Computed values

RPBE+D3 predicts that Ga₄In₄As₆SbP (Pm, #6) (remark: doubtful: it includes the strain energy of another functional's geometry) has an alloy formation enthalpy from the R3m parent compounds In₂Ga₂As₃Sb and In₂Ga₂As₃P of 2.467 meV per atom.